Computed values

InGaAlP₃ in No. 44, (001) plane strained biaxially by +3%; r²SCAN; direction-averaged hole mass mh (harmonic mean): 0.294 m_e
AuAlBr₄ in No. 166; PBE+D3(BJ); ρ: 6.003 g/cm³; avg. NN distance rNN: 2.718 Å; unit-cell parameter a: 3.874 Å; cell parameter along the c axis: 34.70 Å; ⟨dNN⟩ (Br site, 3-fold coordination): 2.718 Å
NbNi₄Sn in No. 216, with the lattice vectors of ZrNi₄Sn; r²SCAN; DOS within ~0.2 eV of EF: 0.560 states/eV per atom; near-EF spin polarization: -25.71 %; largest atomic spin magnetic moment: 0.306 μ_B
KCoSn3O8 in Cm; r²SCAN; total magnetic moment per atom: 0.00 μB/atom